| crystal | symmetry | system | method | strain energy [meV atom⁻¹] | uniaxial stress σ (positive in tension) [GPa] |
|---|---|---|---|---|---|
| monoclinic MoVTaO8 | Cm, No. 8 | under uniaxial strain of +2% in the [001] direction, other dimensions fixed | PET-OMat-S (machine-learned potential) | 1.801 | 1.911 |